r²SCAN ΔSCF on r²SCAN+rVV10 geometries run on Ge(100)-(2×1) with one OH and one H coadsorbed on each dimer in a non-alternating arrangement along the row, surface Ge atom (bonded to H and 2 Ge, and to C of the adsorbate; 1.5 Å below the adsorbate-free surface's top heavy atom) beside reacted C2H4 (inserted into a surface Ge-Ge bond), 0.78 nm⁻² coverage (remark: a 3p hole stands in for the 3d one; other products may be lower) finished: core-level Ge 3d5/2 binding energy (from the vacuum level of the adsorbate-free surface, calibrated to one measured line) = 34.09 eV, core-level Ge 3d5/2 binding-energy shift (relative to the substrate's own line) = 0.25 eV, initial-state part of the Ge 3d5/2 shift (relative to the substrate's own line) = -0.13 eV, final-state (screening) part of the Ge 3d5/2 shift (relative to the substrate's own line) = 0.38 eV
r²SCAN ΔSCF on r²SCAN+rVV10 geometries run on fluorinated monoclinic HfO2(001), with 7.6 bridging F per nm², Ge atom (bonded to 4 H) of intact adsorbed GeH4, coverage 0.95 per nm² (remark: its lab check passed, but had no case like this; one of several forms of this termination; the surface is metastable, as it has a lower form; a 3p hole stands in for the 3d one) finished: core-level Ge 3d5/2 binding energy (from the vacuum level of the adsorbate-free surface, calibrated to one measured line) = 36.60 eV